Computed values

tungsten disulfide (WS2) (space group P-6m2)
functional: r2SCAN and r2SCAN+rVV10
largest Pockels coefficient: 0.17 pm/V
largest n3r: 7.72 pm/V
largest n3r over the permittivity along the field: 0.62 pm/V

Ga2SiTe (space group I-42d)
functional: r2SCAN and r2SCAN+rVV10
largest Pockels coefficient: 4.24 pm/V
largest n3r: 181 pm/V
largest n3r over the permittivity along the field: 12.5 pm/V

Ca2InGaS5 (space group Cmc21)
functional: r²SCAN
largest Pockels coefficient: 2.12 pm/V
largest n3r: 28.2 pm/V
largest n3r over the permittivity along the field: 1.56 pm/V

magnesium zinc arsenide (Mg2ZnAs2) (space group P3m1)
functional: r²SCAN
largest Pockels coefficient: 1.34 pm/V
largest n3r: 49.9 pm/V
largest n3r over the permittivity along the field: 1.85 pm/V

Mg4P6N12Se (space group I-43m)
functional: r²SCAN
largest Pockels coefficient: 1.00 pm/V
largest n3r: 7.27 pm/V
largest n3r over the permittivity along the field: 0.97 pm/V
refractive index: 1.937

antimony tetroxide (SbO2) (space group Pna21)
functional: r²SCAN
largest Pockels coefficient: 1.83 pm/V
largest n3r: 20.3 pm/V
largest n3r over the permittivity along the field: 1.04 pm/V

Mg-Ti-Rh-Ga compound MgTiRhGa (space group F-43m)
functional: r²SCAN
largest Pockels coefficient: 0.94 pm/V
largest n3r: 94.0 pm/V
largest n3r over the permittivity along the field: 2.47 pm/V
refractive index: 4.642

Mg3Si4O10(O2) (space group Cc)
functional: r2SCAN and r2SCAN+rVV10
largest Pockels coefficient: 0.02 pm/V
largest n3r: 0.08 pm/V
largest n3r over the permittivity along the field: 0.02 pm/V